Crystal & System & Functional & Remark & Result \\
\hline
Si(100)-(2×1):H,OH (one of each per dimer, OH at the same end of every dimer in a row) & band of the skeletal bend at N bonded to two C and Hf (mixed with the skeletal bend at Hf bonded to three N and O; 2 modes per cell) at the reacting site after the step O-H* + Hf(NEtMe)4 → O-Hf(NEtMe)3* + HNEtMe, 1.2 nm² per periodic cell & rev-vdW-DF2 & the product may have lower forms & ω_harm (intensity-weighted mean) 421 1/cm \\
hydroxylated α-Al2O3(0001), with 15.3 bridging OH per nm² & band of the bend of OH bonded to two Al (the 3rd highest in wavenumber of 4 such; 2 modes per cell) at the reacting site after the step O-H* + MoOCl4 → O-MoOCl3* + HCl, 1.4 nm² cell & DFT (PBEsol) & such values missed their lab check in r2SCAN+rVV10; the product may have lower forms; less sure, as it couples to atoms that were held & ω_harm (intensity-weighted mean) 818 1/cm \\
β-Si₃N₄(0001) with NH₂ and NH coverages of 6.0 and 6.0 nm⁻² & band of the scissor of NH2 bonded to Si (one mode per cell) at the reacting site after the step N-MoCl4* + NH3 → N-MoCl3(NH2)* + HCl (earlier: MoCl5 binds at N-H and loses Cl as HCl; one surface proton had also moved), 1.5 nm² per periodic cell & r2SCAN+rVV10 & such values missed their lab check in r2SCAN+rVV10; the product may have lower forms & harmonic vibrational frequency 1536 1/cm; harmonic freq. (deuterated, H → D) 1145 1/cm \\
hydrogen-terminated diamond (111) surface with one H on each surface C & gain peak (mostly the bend of CH bonded to three C) in the infrared difference spectrum (after less before, reacting groups only, field normal to the surface, 20 cm-1 line width) of the step C-H* + SiMe3(NMe2) → C-SiMe3* + HNMe2, 0.9 nm² per periodic cell & r2SCAN+rVV10 & the product may have lower forms & harmonic vibrational frequency 1278 1/cm \\